Calculated properties

formula	case	functional	remark	result
the reaction CCC* → C2* + C* on Ru/Si-terminated CsCl-type RuSi(110)	-	harmonic transition-state theory on r2SCAN+rVV10//rev-vdW-DF2	the same calculation in rev-vdW-DF2 missed its lab check on barriers; the barrier may be too low, as DFT didn't follow the whole path	log10(k_f/s⁻¹) at 200 °C -6.4; log10(k_f/s⁻¹) at 300 °C -2.9; log10(k_f/s⁻¹) at 400 °C -0.5; log10 of the reverse reaction rate per site in s⁻¹ at unit coverages and 300 °C -0.5
Ir(C₂H₄)* → Ir* + C₂H₄* on the Ir(211) surface	-	harmonic transition-state theory on RPBE//rev-vdW-DF2	-	log10(k_f/s⁻¹) at 200 °C 3.5; log10(k_f/s⁻¹) at 300 °C 5.0; log10(k_f/s⁻¹) at 400 °C 6.1; log10 of the reverse reaction rate per site in s⁻¹ at unit coverages and 300 °C 7.1
CCHCCHCHO* + O* → CCHCCHCO* + OH* on Ru(0001)	-	harmonic transition-state theory on rev-vdW-DF2	this method missed its lab check on barriers	200 °C forward rate constant per site at unit coverages, log10(k/s⁻¹) -2.0; 300 °C forward rate constant per site at unit coverages, log10(k/s⁻¹) 0.6; 400 °C forward rate constant per site at unit coverages, log10(k/s⁻¹) 2.4; log10 of the reverse reaction rate per site in s⁻¹ at unit coverages and 300 °C 3.1
the reaction CO2* → CO* + O* on Mo(111)	-	harmonic transition-state theory on optB88-vdW//rev-vdW-DF2	the same calculation in rev-vdW-DF2 missed its lab check on barriers	log10(k_f/s⁻¹) at 200 °C 6.5; log10(k_f/s⁻¹) at 300 °C 7.7; log10(k_f/s⁻¹) at 400 °C 8.5; log10 of the reverse reaction rate per site in s⁻¹ at unit coverages and 300 °C 2.4; log10 of the reactive uptake coefficient per gas-surface collision at T = 300 °C 0.0
the reaction SiIN(C(CH3)(NCH(CH3)2))(CH(CH3)2)* → SiN(C(CH3)(NCH(CH3)2))(CH(CH3)2)* + I* on Ni-terminated δ-Ni2Si(100) (axes b < a < c)	-	harmonic transition-state theory on r2SCAN+rVV10//rev-vdW-DF2	the same calculation in rev-vdW-DF2 missed its lab check on barriers; the barrier may be too low, as DFT didn't follow the whole path	log10(k_f/s⁻¹) at 200 °C 12.1; log10(k_f/s⁻¹) at 300 °C 12.1; log10(k_f/s⁻¹) at 400 °C 12.2
dissociation of Al(CH₃CH(CH₂)CH₃)F* into Al(CH₃CH(CH₂)CH₃)* and F* on Al/Rh-terminated RhAl(110)	-	harmonic transition-state theory on r2SCAN+rVV10//rev-vdW-DF2	the same calculation in rev-vdW-DF2 missed its lab check on barriers	log10(k_f/s⁻¹) at 200 °C 4.0; log10(k_f/s⁻¹) at 300 °C 5.6; log10(k_f/s⁻¹) at 400 °C 6.7; log10 of the reverse reaction rate per site in s⁻¹ at unit coverages and 300 °C 10.8
elementary step CF₃CO* + * → CF₂CO* + F* on Rh(211)	-	harmonic transition-state theory on r2SCAN+rVV10//rev-vdW-DF2	the same calculation in rev-vdW-DF2 missed its lab check on barriers; the slab's lower magnetic state isn't used	log10(k_f/s⁻¹) at 200 °C 3.5; log10(k_f/s⁻¹) at 300 °C 5.1; log10(k_f/s⁻¹) at 400 °C 6.2; log10 of the reverse reaction rate per site in s⁻¹ at unit coverages and 300 °C -2.7
SiClI₃* → SiI₃* + Cl* on the Si-terminated Mo₃Si(110) surface	-	harmonic transition-state theory on rev-vdW-DF2	this method missed its lab check on barriers; only an estimate, as no saddle converged; further bonds break past the saddle	log10(k_f/s⁻¹) at 200 °C 7.4; log10(k_f/s⁻¹) at 300 °C 8.4; log10(k_f/s⁻¹) at 400 °C 9.2; log10 of the reverse reaction rate per site in s⁻¹ at unit coverages and 300 °C 6.2; log10 of the reactive uptake coefficient per gas-surface collision at T = 300 °C 0.0
reaction Cu(dmap)2* → Cu(dmap)* + dmap* on Al-terminated θ-CuAl2(001) precovered with 3.8 CH3 per nm²	1.83 nm² cell, dmap: 1-dimethylamino-2-propoxide	harmonic transition-state theory on rev-vdW-DF2	this method missed its lab check on clean surfaces' barriers; the surface itself rearranges; the layer rearranges into a higher form than its reference, and a lower one may exist; the saddle has no imaginary mode on a rigid slab; the search may have missed a lower arrangement of the layer; may be too fast, as any rise to the separated fragments isn't counted	log10(k_f/s⁻¹) at 200 °C 12.3; log10(k_f/s⁻¹) at 300 °C 12.3; log10(k_f/s⁻¹) at 400 °C 12.4
the reaction COH* → OH* + C* on Ni/Si-terminated NiSi(010) (axes b < a < c)	-	harmonic transition-state theory on optB88-vdW//rev-vdW-DF2	the same calculation in rev-vdW-DF2 missed its lab check on barriers	log10(k_f/s⁻¹) at 200 °C 7.8; log10(k_f/s⁻¹) at 300 °C 8.6; log10(k_f/s⁻¹) at 400 °C 9.2; log10 of the reverse reaction rate per site in s⁻¹ at unit coverages and 300 °C -2.6
dissociation of adsorbed CH₃NCH into adsorbed CH₃N and CH on the Si-terminated C54 TiSi₂(111) surface	-	harmonic transition-state theory on RPBE//rev-vdW-DF2	the surface itself rearranges	log10(k_f/s⁻¹) at 200 °C 4.3; log10(k_f/s⁻¹) at 300 °C 6.0; log10(k_f/s⁻¹) at 400 °C 7.2; log10 of the reverse reaction rate per site in s⁻¹ at unit coverages and 300 °C 2.4
SiHN(C(CH₃)(NCH₃))(CH₃)* → SiN(C(CH₃)(NCH₃))(CH₃)* + H* on the Co(0001) surface	-	harmonic transition-state theory on RPBE//rev-vdW-DF2	-	log10(k_f/s⁻¹) at 200 °C 5.4; log10(k_f/s⁻¹) at 300 °C 6.7; log10(k_f/s⁻¹) at 400 °C 7.6; log10 of the reverse reaction rate per site in s⁻¹ at unit coverages and 300 °C 0.7